Simulation summary

## CoFe (space group Pnma), on the lattice of CoRh
r2SCAN+rVV10 results
DOS within ~0.2 eV of EF: 0.629 states/eV per atom
DOS spin polarization near EF: -57.72 %
maximum spin magnetic moment on a single atom: 3.051 μB
observed: unstrained CoFe (Pm-3m): ordered moment = 2.9 μB (for Fe)

## orthorhombic Cu3Ni (space group Pmm2)
PBEsol results
DOS within ~0.2 eV of EF: 0.569 states/eV per atom
average vF: 4.474 10⁵ m/s

## Pd2Zn3 (space group P-3m1), +2% biaxial strain in the (0001) plane
r2SCAN results
DOS within ~0.2 eV of EF: 0.346 states/eV per atom
E_strained − E_unstrained: 7.097 meV per atom
average in-plane stress (tensile positive): 3.715 GPa

## hexagonal ReMoSe4 (space group P-6m2)
mBEEF results
DOS within ~0.2 eV of EF: 0.530 states/eV per atom
DOS spin polarization near EF: 28.30 %
maximum spin magnetic moment on a single atom: 0.544 μB

## rhombohedral Ni2Ir2Ru3 (space group R-3m), +2% biaxial strain in the (10-10) plane
r2SCAN+rVV10 results
DOS within ~0.2 eV of EF: 1.270 states/eV per atom

## rhombohedral Ag2O (silver oxide) (space group R-3m), +3.6% biaxial strain in the (0001) plane, other dimensions held
r2SCAN+rVV10 results
DOS within ~0.2 eV of EF: 0.668 states/eV per atom

## tetragonal AgRu4MoNb2 (space group P4/mmm), -1% biaxial strain in the (001) plane
r2SCAN results
DOS within ~0.2 eV of EF: 0.799 states/eV per atom
E_strained − E_unstrained: 1.209 meV per atom
average in-plane stress (tensile positive): -0.655 GPa

## monoclinic Bi2AuLiSe4 (space group P2/m)
BEEF-vdW results
DOS within ~0.2 eV of EF: 0.099 states/eV per atom